Computed values

* CuAu-ordered AlGaN₂: DFT-PBE atomic volume 11.2 Å³ per atom
* AlB2-type YB₂ in P6/mmm, +1% [112̄0] uniaxial strain: DFT (LDA) minimum optical phonon frequency ω_min at the Γ point (imaginary modes negative) 359.6 1/cm